Computed values

## amorphous SiO₂ with 4.1×10¹⁴ OH/cm², isopropoxodimethylaluminium adsorbed on a full inhibitor layer of (dimethylamino)trimethylsilane (bound by SiMe3(NMe2) + H* → SiC3H9* + C2H7N; 2.8 per nm²), less one molecule per cell,, 1.45 nm² cell
optB88-vdW//r2SCAN+rVV10 results
remark: not checked against measurements; one patch of a glass that a learned potential made; the slab has a lower form
ΔE_ads for the molecularly adsorbed state (negative = stable): -1.19 eV

## β-Si₃N₄(0001) slab carrying 6.0 OH and 6.0 NH surface groups per nm², H2O adsorbed on a full inhibitor layer of (dimethylamino)trimethylsilane (bound by SiMe3(NMe2) + H* → SiC3H9* + C2H7N; 2.0 per nm²), 1.50 nm² cell
optB88-vdW//r2SCAN+rVV10 results
remark: r2SCAN+rVV10 missed its lab check on layers' densities and losses; the slab has a lower form
ΔE_ads for the molecularly adsorbed state (negative = stable): -0.39 eV